{"compound": "intermetallic Cu2In3Au2", "space_group": "C2/m, #12", "method": "PBEsol", "remark": "without LO-TO splitting", "highest optical phonon frequency at Γ [cm-1]": 195}
{"compound": "C20H10N2", "space_group": "P-1, #2", "system": "external pressure of 4.5 GPa", "method": "PET-OMAD-S+D3(BJ) (machine-learned potential)", "remark": "without LO-TO splitting", "highest optical phonon frequency at Γ [cm-1]": 3154}
{"compound": "ZrPt6Cu", "space_group": "P4/mmm", "method": "PET-MAD-S 1.6 (machine-learned potential)", "remark": "without LO-TO splitting", "highest optical phonon frequency at Γ [cm-1]": 195}
{"compound": "Cu2AuTe6", "space_group": "P-31m", "method": "PBEsol", "remark": "without LO-TO splitting", "highest optical phonon frequency at Γ [cm-1]": 167}
{"compound": "intermetallic Nb2Ru", "space_group": "I4/mcm, #140", "method": "SevenNet-l3i5 (machine-learned potential)", "remark": "without LO-TO splitting", "highest optical phonon frequency at Γ [cm-1]": 198}
{"compound": "intermetallic ScCu5", "space_group": "F-43m, #216", "method": "PBEsol", "remark": "without LO-TO splitting", "highest optical phonon frequency at Γ [cm-1]": 362}
{"compound": "intermetallic Mn14FeSn", "space_group": "Amm2, #38", "method": "SevenNet-0 (machine-learned potential)", "remark": "without LO-TO splitting", "highest optical phonon frequency at Γ [cm-1]": 310}
{"compound": "intermetallic LaIrCu", "space_group": "Imma, #74", "method": "PET-MAD-S 1.6 (machine-learned potential)", "remark": "without LO-TO splitting", "highest optical phonon frequency at Γ [cm-1]": 214}